DFT results

When Mn<sub>4</sub>Ir<sub>7</sub>Ge<sub>6</sub> (space group #229) is calculated with r²SCAN, the density is 12.79 g/cm³, the energy above competing phases is 41 meV/atom, the cohesive energy is 5.41 eV/atom and the states at Fermi level is 0.32 per eV per atom. When ZrTaSe4 (space group P2/m) is calculated with r²SCAN, the density is 6.55 g/cm³, the energy above competing phases is 42 meV/atom, the cohesive energy is 5.18 eV/atom and the states at Fermi level is 0.36 per eV per atom. When Mn<sub>6</sub>ZnGeN<sub>2</sub> (space group #123) is calculated with r²SCAN, the density is 6.52 g/cm³, the energy above competing phases is 6 meV/atom, the cohesive energy is 3.81 eV/atom and the states at Fermi level is 0.36 per eV per atom. When Pd<sub>9</sub>ZnSb<sub>2</sub> (space group #123) is calculated with PBEsol, the density is 11.45 g/cm³ and the states at Fermi level is 0.30 per eV per atom. When NbWB (space group Cmcm) is calculated with r²SCAN, the density is 12.33 g/cm³, the energy above competing phases is 18 meV/atom, the cohesive energy is 7.42 eV/atom and the states at Fermi level is 0.30 per eV per atom. When Cu<sub>8</sub>MgBe<sub>15</sub>Ga<sub>8</sub>Te<sub>32</sub> (space group #81) is calculated with HSEsol, the density is 5.61 g/cm³ and the energy above competing phases is 20 meV/atom. When Ca<sub>7</sub>Sn<sub>16</sub>TcO<sub>32</sub> (space group #8) is calculated with r²SCAN, the density is 5.40 g/cm³ and the cohesive energy is 4.90 eV/atom. We ran r²SCAN+rVV10 on Cu<sub>2</sub>GaAlTe<sub>4</sub> (space group #5) and found that its density is 5.65 g/cm³, its energy above competing phases is 0 meV/atom and its cohesive energy is 3.49 eV/atom. We ran r²SCAN on ZrCo<sub>2</sub>B<sub>2</sub> (space group #139) and found that its density is 7.50 g/cm³, its energy above competing phases is 25 meV/atom, its cohesive energy is 6.12 eV/atom and its states at Fermi level is 0.34 per eV per atom. When NiPdAs (space group #189) is calculated with r²SCAN, the density is 9.64 g/cm³, the energy above competing phases is 27 meV/atom, the cohesive energy is 4.18 eV/atom and the states at Fermi level is 0.62 per eV per atom. Experiment gives NiPdAs (majakite) a density of 10.5 g/cm³ (calculated from cell, X-ray). We ran r²SCAN on La3Pt4Zn7 (space group Immm) and found that its density is 10.21 g/cm³, its energy above competing phases is 69 meV/atom, its cohesive energy is 3.93 eV/atom and its states at Fermi level is 0.47 per eV per atom. When CuZn<sub>7</sub>Ni<sub>8</sub>O<sub>16</sub> (space group #12) is calculated with HSE06, the density is 6.86 g/cm³ and the energy above competing phases is 79 meV/atom. We ran HSE06+D3 on Pb<sub>9</sub>TiO<sub>11</sub> (space group #75) and found that its density is 9.37 g/cm³. We ran PBEsol on Hf<sub>2</sub>AlC MAX phase (space group #194) and found that its density is 10.10 g/cm³, its energy above competing phases is 7 meV/atom and its states at Fermi level is 0.27 per eV per atom. Experimentally, it has a density of 9.94 g/cm³ (theoretical density from lattice parameters). We ran r²SCAN+rVV10 on SrAg<sub>6</sub>Ga<sub>2</sub> (space group #123) and found that its density is 8.35 g/cm³, its energy above competing phases is 34 meV/atom, its cohesive energy is 3.17 eV/atom and its states at Fermi level is 0.36 per eV per atom. We ran r²SCAN on Zn3TeS2 (space group Cc) and found that its density is 4.82 g/cm³, its energy above competing phases is 42 meV/atom and its cohesive energy is 2.90 eV/atom. When ScMnPt6 (space group Fm-3m) is calculated with r²SCAN, the density is 17.12 g/cm³, the energy above competing phases is 25 meV/atom, the cohesive energy is 5.94 eV/atom and the states at Fermi level is 0.97 per eV per atom. We ran r²SCAN on Nb2Ge (space group I4/mcm) and found that its density is 8.40 g/cm³, its energy above competing phases is 85 meV/atom, its cohesive energy is 6.01 eV/atom and its states at Fermi level is 0.62 per eV per atom. When hP12-WB2 (space group P63/mmc) is calculated with r²SCAN, the density is 12.46 g/cm³, the energy above competing phases is 37 meV/atom, the cohesive energy is 7.10 eV/atom and the states at Fermi level is 0.25 per eV per atom. When WB2 (hexagonal) is measured, the density is 12.75 g/cm³. We ran HSE06+D3 on SbTe<sub>16</sub>Se<sub>7</sub>O<sub>56</sub> (space group #8) and found that its density is 4.97 g/cm³ and its energy above competing phases is 64 meV/atom. When TbOs<sub>2</sub> (space group #194) is calculated with r²SCAN, the density is 16.68 g/cm³, the energy above competing phases is -202 meV/atom and the states at Fermi level is 0.99 per eV per atom. When ZnAlPSe (space group #160) is calculated with r²SCAN, the density is 3.91 g/cm³, the energy above competing phases is 9 meV/atom and the cohesive energy is 3.53 eV/atom. When Al2SiTe (space group C2/m) is calculated with r²SCAN, the density is 3.26 g/cm³, the energy above competing phases is 45 meV/atom and the cohesive energy is 3.72 eV/atom. When LiCu<sub>7</sub>P<sub>8</sub>N<sub>16</sub> (space group #82) is calculated with B3LYP, the density is 4.87 g/cm³ and the energy above competing phases is 23 meV/atom. We ran r²SCAN on LaSbS<sub>3</sub> (space group #14) and found that its density is 4.35 g/cm³, its energy above competing phases is 28 meV/atom and its cohesive energy is 4.45 eV/atom. When BaGa(BO<sub>3</sub>)F<sub>2</sub> (space group #176) is calculated with r²SCAN+rVV10, the density is 5.18 g/cm³, the energy above competing phases is -17 meV/atom and the cohesive energy is 5.84 eV/atom. We ran r²SCAN on Ti<sub>2</sub>Ni (space group #227) and found that its density is 5.78 g/cm³, its energy above competing phases is -10 meV/atom, its cohesive energy is 4.95 eV/atom and its states at Fermi level is 1.07 per eV per atom. When Bi<sub>2</sub>CoMnO<sub>6</sub> (space group #15) is calculated with r²SCAN+U, the density is 8.74 g/cm³ and the energy above competing phases is 22 meV/atom. When Sr<sub>2</sub>OF<sub>2</sub> (space group #132) is calculated with r²SCAN+rVV10, the density is 3.67 g/cm³, the energy above competing phases is 260 meV/atom and the cohesive energy is 5.23 eV/atom. When Dy<sub>2</sub>GaSi (space group #11) is calculated with r²SCAN, the density is 7.78 g/cm³, the energy above competing phases is -15 meV/atom and the states at Fermi level is 0.52 per eV per atom. We ran r²SCAN on Hf2CN (space group R-3m) and found that its density is 13.20 g/cm³, its energy above competing phases is 9 meV/atom, its cohesive energy is 7.90 eV/atom and its states at Fermi level is 0.22 per eV per atom. We ran r²SCAN+rVV10 on Y<sub>2</sub>FeCrO<sub>6</sub> (space group #14) and found that its density is 5.77 g/cm³, its energy above competing phases is 6 meV/atom and its cohesive energy is 6.51 eV/atom.